C8H16N2O8S2 in No. 2 | HISS | calculated energy gap: 5.4 eV
CH3F in No. 14, under an applied pressure of 2 GPa | GW (G0W0@r2SCAN) (remark: doubtful: the cells may differ in a second way, such as a distortion that only some of them made, so their differences needn't come from the stated change) | calculated energy gap: 11.4 eV
cadmium(II) bromide (CdBr2), two-dimensional structure, uniaxial strain εyy = +1%, y in-plane and ⊥ shortest lattice vector | GLLB-SC | calculated energy gap: 5.5 eV
Mn3HgS4 in Pmm2, on the lattice of Cd3HgS4 | hybrid DFT (HSE06) | calculated energy gap: 1.4 eV